Within HSE06 hybrid DFT, a vacancy of Ge in diamond-cubic Ge [Fd-3m] (at the measured lattice, charge -2, spin 1, about C3v symmetry, nucleus: Ge with 4 Ge at 2.45 to 2.47 Å, 4.27 Å from the atom with the most spin, mean of 6 alike) (remark: the ground state is unsure; probably depends on the cell's size; sensitive to the k-mesh; the isotropic part lacks core polarization) is found to have a ⁷³Ge principal hyperfine coupling constant of smallest magnitude of -2.40 MHz, an intermediate-magnitude principal value of the ⁷³Ge hyperfine tensor of -2.51 MHz and a ⁷³Ge A-tensor eigenvalue of largest magnitude of -5.75 MHz. Within HSE06 hybrid DFT, a H interstitial defect next to N at the O position in rutile GeO2 (charge +1, spin 1/2, about Cs symmetry, nucleus: Ge with 5 O at 1.82 to 2.05 Å and 1 N at 1.90 Å, 1.9 Å from the atom with the most spin, mean of 2 alike) (remark: the isotropic part lacks core polarization) is found to have a ⁷³Ge principal hyperfine coupling constant of smallest magnitude of 20.9 MHz, an intermediate-magnitude principal value of the ⁷³Ge hyperfine tensor of 21.1 MHz and a ⁷³Ge A-tensor eigenvalue of largest magnitude of 22.5 MHz.